r²SCAN on PBEsol geometries run on Al2Ca (Fd-3m), randomly placed Ca vacancies, 5.9 per 100 lattice sites, or 18% of the Ca sites finished: rough share of the projected density of states at the Fermi level (on Ca) = 39 %, rough share of the projected density of states at the Fermi level (on Al) = 61 %
r²SCAN+rVV10 run on clean (0001) surface of ruthenium, reaction Ru(EtCp)2 → C14H17Ru* + H* (by C-H scission; Ru(EtCp)2 = bis(ethylcyclopentadienyl)ruthenium) at a full inhibitor layer of ethanethiol (bound by EtSH → C2H5S* + ½ H2; 6.3 per nm²), less one molecule per cell,, 1.57 nm² supercell (remark: not checked against measurements) finished: reaction energy (from the separated reactants to the adsorbed products) = -0.04 eV
hybrid DFT (HSE06) run on diamond (carbon), Hg_C defect, lowest-energy configuration for each charge state finished: isotropic principal value of the elastic dipole (positive if it expands the crystal) (charge +1, Fermi level at the valence band top) = 47.4 eV
PBEsol ΔSCF on r²SCAN+rVV10 geometries run on AlN(0001), with NH2 on three in four of the top Al atoms and NH3 on the rest, Cl atom (no bond to the surface; accepting 3 H bonds from N) of reacted HCl (split into Cl (with no bond to the surface) and H (on N)), coverage 1.00 per nm² (remark: not checked against measurements; the slab has an unscreened polarization field; other products may be lower) finished: core-level Cl 2p3/2 binding-energy shift (relative to Cl bonded to H in gaseous HCl) = -6.47 eV
B2GP-PLYP-D3(BJ)//ωB97X-D3(BJ) run on gas-phase dissociative ionization e⁻ + InMe2(vinyl) → InMe(vinyl) + CH3⁺ + 2 e⁻ (remark: not checked against measurements) finished: thermochemical threshold energy at 0 K = 12.43 eV
rev-vdW-DF2 run on the reaction Ta(CH3O)3(NH2)* → Ta(CH3O)3* + NH2* on N-terminated ε-TaN(10-11) (remark: this method missed its lab check) finished: activation barrier from the adsorbed reactant = 0.86 eV
harmonic transition-state theory on optB88-vdW//rev-vdW-DF2 run on reaction Pt(CH3)2(cod)* → Pt(CH3)2* + cod* on Si-terminated PtSi(011) (axes b < a < c), cod: 1,5-cyclooctadiene (remark: the same calculation in rev-vdW-DF2 missed its lab check on barriers; a pose with a barely broken bond is lower; it probably has a faster way to split; DFT didn't follow the whole path; the saddle is mainly another motion than the bond's breaking) finished: log10 of the backward rate constant in s⁻¹ (300 °C, per site at unit coverages) = -4.3
rev-vdW-DF2 run on CH3C* → CH2C* + H* on Mo(110) finished: C-H distance in the transition state (breaking bond) = 1.61 Å, magnitude of the transition state's imaginary frequency (rigid slab) = 949 cm-1, net Bader charge on the adsorbate in the transition state = -1.07 e, zero-point correction to the forward barrier = -0.14 eV
harmonic transition-state theory on RPBE//rev-vdW-DF2 run on CH3C(CH3)NH_ads → CH3C(CH3)N_ads + H_ads on aluminum-terminated Al3Ta(110) (remark: a structure isn't fully relaxed; the program warned about an electronic state) finished: log10 of the forward rate constant in s⁻¹ (200 °C) = 1.7, log10 of the forward rate constant in s⁻¹ (300 °C) = 3.7, log10 of the forward rate constant in s⁻¹ (400 °C) = 5.1, log10 of the reaction probability per collision from the gas (300 °C) = -8.0
r²SCAN + defect scattering theory run on IrAl (Pm-3m), Ni on Al's site (remark: not checked against measurements; may not be converged with the cell's size; spin-orbit coupling would change it; it's magnetic in only some functionals) finished: residual resistivity in the dilute limit = 32.8 μΩ cm per at.%
RPBE ΔSCF on r²SCAN+rVV10 geometries run on gaseous tetraethoxysilane (Si(OEt)4), O atom (bonded to C and Si; one of 4 alike), isolated molecule finished: core-level O 1s binding energy (from the vacuum level, calibrated to one measured line) = 537.43 eV, core-level O 1s binding-energy shift (relative to O bonded to 2 H in gaseous H2O) = -2.47 eV
r²SCAN+rVV10 run on anatase TiO2 with 2 In for Ti and 1 O vacancy in 8 formula units, lowest arrangement found, stress-free (remark: this method missed its lab check; the anatase cell is probably only metastable; the anatase cell is partly reconstructed; these methods wrongly put other TiO2 phases below rutile) finished: energy relative to the rutile phase = -5.0 meV per formula unit